Computed values

compound, case, method, remark, "isotropic hyperfine coupling constant A_iso of the 121Sb nucleus with the most spin density, charge state -1 [MHz]"
"Si dangling bond (backed by one Ge, one O and one Si) with Sb in place of the Si near the interface of SiO2 on Si0.5Ge0.5(001) strained to Si", 0.7 Å from interface 2 on the Si0.5Ge0.5 side, hybrid DFT (HSE06), one site in one model; this method missed its lab check, -2.1